Computed values

interstitial O in a TiN(001)/m-HfO2(010)/TiN(001) stack with an excess of 3.7 O per nm², inside the monoclinic HfO2 film, 6.7 Å off the outer plane of electrode atoms at interface no. 1, 9.4×10¹³ defects per square centimeter / LAK (remark: one site in one model; a lone defect's would differ; only one void was searched; not checked against measurements) / E_f at the electrode's E_F (O2 molecule reference) -1.00 eV
N substituting for O in a Mo(110)/monoclinic HfO2(010)/Mo(110) stack, in m-HfO2, 7.1 Å from the outermost atomic plane of the electrode at interface 1, coordinated by 3 Hf, 9.4×10¹³ cm⁻² / r²SCAN (remark: one site in one model; not checked against measurements) / E_f(E_F,electrode) relative to molecular N2 and molecular O2 3.48 eV
Al substituting for Si in a stack of a-HfO2 and a-SiO2 between TiN(001) electrodes, with 1.7 extra O per nm², 2.9 Å from the electrode's outer plane at interface 2 (with the amorphous SiO2), at a site bonded to 4 O, 8.6×10¹³ per cm² / r²SCAN (remark: one site in one model; not checked against measurements) / formation energy at the electrode's Fermi level (against fcc Al and Si) -0.69 eV